Simulation summary

formula  symmetry  system  method  remark  result
GaAlSTeSe  P1  -1.5% biaxial strain in the (100) plane  PBEsol+SOC  -  average electron effective mass 0.26 mₑ
O7 Y5  C2/m  +4.5% uniaxial deformation along [010]  r2SCAN meta-GGA  -  N(E) within ~0.4 eV of EF 0.168 states/eV per atom; E(ε) − E(0) 20.25 meV per atom; stress along the uniaxial loading direction (positive for tension) 10.33 GPa
Al1 Cu6 Ti5  Immm  -  HSE06 hybrid DFT  -  N(E) within ~0.4 eV of EF 0.454 states/eV per atom; electron spin polarization in an energy window around EF -3.21 %; maximum local spin moment 1.121 Bohr magnetons
Pd5 V1  Cmmm  -1.6% equibiaxial strain in (100)  DFT-LDA  -  N(E) within ~0.2 eV of EF 0.978 states/eV per atom; electron spin polarization in an energy window around EF 34.23 %; maximum local spin moment 0.674 Bohr magnetons
S10 Sn1 Zr4  C2/m  -  PET-OMAD-S+D3(BJ) (machine-learned potential)  -  B0 47 GPa
Ru4 Sc3 V1  R-3m  -  rSCAN  doubtful: it includes the strain energy of another functional's geometry  ΔEf -0.6 eV/atom
Cu1 O3 Y1  R-3c  +1.6% equibiaxial strain in (0001)  HSE12s  -  N(E) within ~0.2 eV of EF 0.172 states/eV per atom; E(ε) − E(0) 6.206 meV per atom; average in-plane stress (tensile positive) 5.803 GPa
K2SCl4Br2  I4/mmm  -  HLE16  -  computed VBM–CBM gap 2.1 eV